Computed values

Formula & Symmetry & Case & Method & Remark & Result \\
\hline
FePd & P4/mmm & cleavage on the (001) plane, L10 structure, cut between atomic planes 1.86 Å apart, with Fe outermost on one side and Pd on the other & PBEsol & - & unrelaxed separation energy at an opening displacement of 1.4 Å 3.330 J m-2; unrelaxed separation energy at an opening displacement of 1.9 Å 4.004 J m-2; unrelaxed separation energy at an opening displacement of 2.6 Å 4.451 J m-2; unrelaxed separation energy at an opening displacement of 3.6 Å 4.629 J m-2; decohesion energy for complete rigid separation 4.669 J m-2 \\
sphalerite (zinc(II) sulfide) & - & interstitial Pt ($\mathrm{Pt_{i}}$) & r²SCAN & - & shortest Pt–S bond length, q = +1 2.24 Å \\
SiBr$_{2}$I$_{2}$* dissociation to SiBr$_{2}$I* and I* on C54-phase TiSi$_{2}$(131) with mixed Si/Ti termination (indexed with a < b < c) & - & - & harmonic transition-state theory on r2SCAN+rVV10//rev-vdW-DF2 & the same calculation in rev-vdW-DF2 missed its lab check on barriers; it probably has a faster way to split; a reactant or product has no intact minimum; further bonds break past the saddle & log10(k$_{rev}$/s⁻¹) at 300 °C, per site at unit coverages -0.2 \\
diffusion of the interstitial O along the coincidence interface of Al-terminated θ-CuAl2(001) with Ta-terminated WC-type TaN(0001) & - & 3:15 lattice match, 15° rotation, strains of 0.1% and -3.7% in TaN & RPBE & the same calculation in r2SCAN missed its lab check; an idealized interface & segregation energy referenced to the identical defect in bulk CuAl$_{2}$ (negative values favor segregation) -0.75 eV \\
vacant O site near the junction of SiO$_{2}$ with the (111) surface of Si & - & a-SiO$_{2}$ side, 2.5 Å from interface 2, site with 2 Si nearest neighbors & HSE06 & one site in one model; the carrier is trapped on other atoms nearby; its rebonding leaves an atom further out short of a bond; the defect moves or rebonds away from this site; this method missed its lab check & effective correlation energy U (negative for negative-U behavior), charge state +1 -2.71 eV \\
C diffusion along the coincidence interface of Mo(110) with bcc Ta(110) & - & heterointerface cell of 9:8 surface cells at 19.5°, Ta lattice strained to fit by 1.1% and 1.1% & PBEsol & the same calculation in r2SCAN missed its lab check; an idealized interface; metastable, as the host can rebuild around the defect; the defect probably lies lower away from the interface; an atom of the conductor has entered the other material & segregation energy from the energetically most favorable site in bulk molybdenum (negative if exothermic) -1.13 eV \\
gas-phase silylation reaction GeH$_{4}$ + SiH$_{2}$Cl$_{2}$ → GeH$_{3}$SiHCl$_{2}$ + H$_{2}$ & - & - & ωB97X-D3(BJ) & - & Ge–Si internuclear separation for the new bond in the first-listed product 2.36 Å; MBO of the newly formed Ge–Si bond in product 1 0.96; q$_{Hirshfeld}$(Ge) in product 1 0.18 e; interatomic distance for the second product's new H-H bond 0.76 Å; bond order (Mayer) of the H-H bond created in the second product 1.00 \\
interstitial O near the a-Al$_{2}$O$_{3}$/a-In$_{3}$GaZn$_{2}$O$_{8}$ interface & - & 2.2 Å inside amorphous Al$_{2}$O$_{3}$ from interface 1, 1×Al + 1×In + 1×O bonding in charge state +2, 2×Al + 1×In in charge state -2 & TASK & one site in one model; shallow levels aren't counted; the defect moves or rebonds away from this site; its depth differs with its charge & equilibrium trap charge state with E$_{F}$ at E$_{v}$ of a-In$_{3}$GaZn$_{2}$O$_{8}$ 1 e; q at E$_{F}$ = E$_{CBM}$ of amorphous In$_{3}$GaZn$_{2}$O$_{8}$ -2 e \\